Computed values

hexagonal YSi<sub>2</sub>(10-10) on a monoclinic Lu<sub>2</sub>Si<sub>2</sub>O<sub>7</sub>(110) substrate by r²SCAN+rVV10 with HSE06 band edges (remark: this method failed a lab check: a barrier's change between two metals on one substrate) → electron Schottky barrier 2.49 eV, hole Schottky barrier 4.23 eV
hexagonal BeO(11-20)/orthorhombic Ba<sub>5</sub>Sb<sub>4</sub>(001) junction by r²SCAN+rVV10 with HSE06 band edges → VBO (film relative to the substrate) -5.71 eV, CBO (film relative to the substrate) 3.17 eV
Zr<sub>3</sub>Co/amorphous Al<sub>2</sub>O<sub>3</sub> interface by r²SCAN with HSE06 band edges (remark: a learned potential made the glass; doubtful) → hole Schottky barrier 4.714 eV
rhombohedral Pt<sub>3</sub>Te<sub>4</sub>(0001) on a tetragonal YVO<sub>4</sub>(100) substrate by r²SCAN+rVV10 with HSE06 band edges (remark: this method failed a lab check: a barrier's change between two metals on one substrate) → electron Schottky barrier 0.63 eV, hole Schottky barrier 3.82 eV